An O atom (neighbours Ga at 1.86 Å (which has 4 O), Ga at 1.88 Å (4 O), Zn at 2.05 Å (5 O)) in non-crystalline InGaZnO4 (quenched structure 1, no defects, broadening of 1 eV, energy axis shifted so the ZnO peak matches experiment) was studied in LAK with a full core hole on r²SCAN geometries (remark: such values missed their lab check; a learned potential made the glass), where its onset of the O K-edge absorption (where the cross-section reaches 0.25 Mb) equals 532.11 eV, its centroid of the O K-edge absorption (over 528 to 548 eV) equals 538.60 eV, its peak energy of the O K-edge absorption (1st of 2 peaks) equals 534.6 eV and its peak energy of the O K-edge absorption (2nd of 2 peaks) equals 538.5 eV.